DFT results

At the r2SCAN+rVV10 level, Ni3InSnSe2 (R-3m, no. 166) shows a width of the energy window where the principal components of Re ε differ in sign of 0.00 eV, a C* value in CIELAB colour space of 2, a color coordinate L* of 74, a CIE a* of 2, a colour coordinate b* of 1 and a minimum ħω_p over polarizations of 2.63 eV.
According to r2SCAN, Ti2GaN MAX phase has a width of the energy window where the principal components of Re ε differ in sign of 0.00 eV, a C* value in CIELAB colour space of 4, a color coordinate L* of 79, a CIE a* of -4, a colour coordinate b* of 2 and a minimum ħω_p over polarizations of 3.61 eV.
According to r2SCAN, SrCu2Sb2 (P4/nmm, no. 129) has a width of the energy window where the principal components of Re ε differ in sign of 0.54 eV, a C* value in CIELAB colour space of 11, a color coordinate L* of 69, a CIE a* of -3, a colour coordinate b* of -10 and a minimum ħω_p over polarizations of 2.50 eV.
At the r2SCAN level, omega-RuCu2Al7 shows a width of the energy window where the principal components of Re ε differ in sign of 0.00 eV, a C* value in CIELAB colour space of 1, a color coordinate L* of 80, a CIE a* of -1, a colour coordinate b* of 0.0 and a minimum ħω_p over polarizations of 2.99 eV.
At the r2SCAN level, Dy6Ni2Si (Immm, no. 71) shows a width of the energy window where the principal components of Re ε differ in sign of 0.00 eV, a C* value in CIELAB colour space of 1, a color coordinate L* of 77, a CIE a* of 0.00, a colour coordinate b* of 1 and a minimum ħω_p over polarizations of 1.91 eV.
At the r2SCAN level, Fe7Ni3 (C2/m, no. 12) shows a width of the energy window where the principal components of Re ε differ in sign of 0.00 eV, a C* value in CIELAB colour space of 3, a color coordinate L* of 80, a CIE a* of 0.00, a colour coordinate b* of 3 and a minimum ħω_p over polarizations of 6.13 eV.
According to r2SCAN+D4, HfAg3 (P4/nmm, no. 129) has a width of the energy window where the principal components of Re ε differ in sign of 0.00 eV, a C* value in CIELAB colour space of 1, a color coordinate L* of 83, a CIE a* of 0.00, a colour coordinate b* of -1 and a minimum ħω_p over polarizations of 4.69 eV.
At the r2SCAN level, μ-W6Fe7 shows a width of the energy window where the principal components of Re ε differ in sign of 0.00 eV, a C* value in CIELAB colour space of 3, a color coordinate L* of 82, a CIE a* of 0.00, a colour coordinate b* of 3 and a ratio of the second-largest to the largest principal plasma energy of 1.
According to r2SCAN, Mg2Pd2Ga (Immm) has a width of the energy window where the principal components of Re ε differ in sign of 0.00 eV, a C* value in CIELAB colour space of 2, a color coordinate L* of 78, a CIE a* of 2, a colour coordinate b* of 1 and a minimum ħω_p over polarizations of 4.86 eV.
According to r2SCAN, Hf5NbC6 (C2/m) has a width of the energy window where the principal components of Re ε differ in sign of 0.00 eV, a C* value in CIELAB colour space of 3, a color coordinate L* of 70, a CIE a* of 1, a colour coordinate b* of 2 and a minimum ħω_p over polarizations of 4.46 eV.
According to r2SCAN, Co3AlSi5 (Imm2) has a width of the energy window where the principal components of Re ε differ in sign of 0.00 eV, a C* value in CIELAB colour space of 13, a color coordinate L* of 64, a CIE a* of 13, a colour coordinate b* of 3 and a minimum ħω_p over polarizations of 5.20 eV.